First-principles data

aqueous-phase ligand substitution step [Cu(H2O)6]²⁺ + C2H4N4 ⇄ [Cu(C2H4N4)(H2O)5]²⁺ + H2O, ligand, in any protonation state: 3-amino-1,2,4-triazole by ωB97M-V/SMD//B3LYP-D4 with no outer waters (remark: this method missed its lab check; the method's mean absolute error on like measurements is 8.1 log units) -> binding constant expressed as log10 K at 25 °C 5.2, ΔG°_rxn(25 °C) -29.9 kJ/mol
solution equilibrium F^- + [Fe(H2O)6]^3+ <=> [FeF(H2O)5]^2+ + H2O with water as the solvent by ωB97M-V/C-PCM//B3LYP-D4 with no outer waters (remark: the same calculation in ωB97M-V/SMD missed its lab check) -> binding constant expressed as log10 K at 25 °C 30.8
the aqueous equilibrium [Pt(NH3)3(H2O)]²⁺ + NH3 ⇌ [Pt(NH3)4]²⁺ + H2O by ωB97M-V/SMD//B3LYP-D4 with 12 explicit outer waters plus a DLPNO-CCSD(T) correction found without them (remark: the same calculation in ωB97M-V/SMD missed its lab check; the method's mean absolute error on like measurements is 2.3 log units) -> binding constant expressed as log10 K at 25 °C 11.0
aqueous-phase ligand substitution step [Zn(H2O)6]²⁺ + C3H3NS ⇄ [Zn(C3H3NS)(H2O)5]²⁺ + H2O, ligand, in any protonation state: thiazole by ωB97M-V/SMD//B3LYP-D4 with no outer waters (remark: this method missed its lab check; the method's mean absolute error on like measurements is 8.1 log units) -> binding constant expressed as log10 K at 25 °C 0.9, ΔG°_rxn(25 °C) -5.3 kJ/mol
formation of [CdF3(H2O)3]⁻ from [CdF2(H2O)4] and F⁻ in water with release of H2O by r2SCAN-D4/SMD//B3LYP-D4 with 12 explicit outer waters (remark: the same calculation in ωB97M-V/SMD missed its lab check; the method's mean absolute error on like measurements is 1.9 log units) -> binding constant expressed as log10 K at 25 °C 2.5
binding of C4H4O6²⁻ to [Al(H2O)6]³⁺ in water to give [Al(C4H4O6)(H2O)4]⁺ and 2 H2O, ligand, in any protonation state: L-tartrate by ωB97M-V/SMD//B3LYP-D4 with 12 explicit outer waters (remark: this method missed its lab check; the method's mean absolute error on like measurements is 1.8 log units) -> binding constant expressed as log10 K at 25 °C 7.0, ΔG°_rxn(25 °C) -40.0 kJ/mol
aqueous complexation of [Cu(H2O)4]⁺ by SO3²⁻ yielding [Cu(SO3)(H2O)]⁻ + 3 H2O, ligand, in any protonation state: sulfite by PBE0-D3(BJ)/SMD//B3LYP-D4 with no outer waters (remark: the same calculation in ωB97M-V/SMD missed its lab check; the method's mean absolute error on like measurements is 8.8 log units) -> binding constant expressed as log10 K at 25 °C 16.8
[Au(H2O)2]+ + I- = [AuI(H2O)] + H2O (aqueous) by r2SCAN-D4/SMD//B3LYP-D4 with 12 explicit outer waters (remark: the same calculation in ωB97M-V/SMD missed its lab check; the method's mean absolute error on like measurements is 1.9 log units) -> binding constant expressed as log10 K at 25 °C 10.3
the aqueous equilibrium [Au(H2O)4]³⁺ + CH2N5⁻ ⇌ [Au(CH3N5)(OH)(H2O)2]²⁺ + H2O, ligand, in any protonation state: 5-aminotetrazolate by ωB97M-V/SMD//B3LYP-D4 with no outer waters (remark: this method missed its lab check; the method's mean absolute error on like measurements is 8.1 log units) -> binding constant expressed as log10 K at 25 °C 38.3, ΔG°_rxn(25 °C) -218.8 kJ/mol
solution equilibrium F^- + [Al(H2O)6]^3+ <=> [AlF(H2O)5]^2+ + H2O with water as the solvent by PBE0-D3(BJ)/SMD//B3LYP-D4 with 12 explicit outer waters (remark: the same calculation in ωB97M-V/SMD missed its lab check; the method's mean absolute error on like measurements is 2.2 log units) -> binding constant expressed as log10 K at 25 °C 5.8
reaction [Pb(H2O)6]²⁺ + NO3⁻ ⇌ [Pb(NO3)(H2O)4]⁺ + 2 H2O in aqueous solution, ligand, in any protonation state: nitrate by r2SCAN-D4/SMD//B3LYP-D4 with no outer waters (remark: the same calculation in ωB97M-V/SMD missed its lab check; the method's mean absolute error on like measurements is 8.8 log units) -> binding constant expressed as log10 K at 25 °C 1.3
the aqueous equilibrium [Pb(H2O)6]²⁺ + C2H4NO2⁻ ⇌ [Pb(C2H4NO2)(H2O)3]⁺ + 3 H2O, ligand, in any protonation state: glycinate by PBE0-D3(BJ)/SMD//B3LYP-D4 with no outer waters (remark: the same calculation in ωB97M-V/SMD missed its lab check; the method's mean absolute error on like measurements is 8.8 log units) -> binding constant expressed as log10 K at 25 °C 13.3
aqueous-phase ligand substitution step [Ru(NH3)3(H2O)3]²⁺ + NH3 ⇄ [Ru(NH3)4(H2O)2]²⁺ + H2O by PBE0-D3(BJ)/SMD//B3LYP-D4 with no outer waters (remark: the same calculation in ωB97M-V/SMD missed its lab check; the method's mean absolute error on like measurements is 8.8 log units) -> binding constant expressed as log10 K at 25 °C 8.4
the aqueous equilibrium [Bi(H2O)8]³⁺ + C2H4O7P2⁴⁻ ⇌ [Bi(C2H5O7P2)(OH)(H2O)4]⁻ + 3 H2O, ligand, in any protonation state: 1-hydroxyethane-1,1-diphosphonate by PBE0-D3(BJ)/SMD//B3LYP-D4 with no outer waters (remark: the same calculation in ωB97M-V/SMD missed its lab check; the method's mean absolute error on like measurements is 8.8 log units) -> binding constant expressed as log10 K at 25 °C 46.7
aqueous-phase complex formation equilibrium [Cr(H2O)6]³⁺ + C3H3N2⁻ ⇄ [Cr(C3H4N2)(OH)(H2O)4]²⁺ + H2O, ligand, in any protonation state: imidazole by LC-ωPBE-D3(BJ)/SMD//B3LYP-D4 with no outer waters (remark: the same calculation in ωB97M-V/SMD missed its lab check; the method's mean absolute error on like measurements is 8.8 log units) -> binding constant expressed as log10 K at 25 °C 30.3
reaction [Ni(H2O)6]²⁺ + C2H4NO2⁻ ⇌ [Ni(C2H4NO2)(H2O)4]⁺ + 2 H2O in aqueous solution, ligand, in any protonation state: glycinate by ωB97M-V/SMD//B3LYP-D4 with 12 explicit outer waters (remark: this method missed its lab check; the method's mean absolute error on like measurements is 1.8 log units) -> binding constant expressed as log10 K at 25 °C 9.5, ΔG°_rxn(25 °C) -54.3 kJ/mol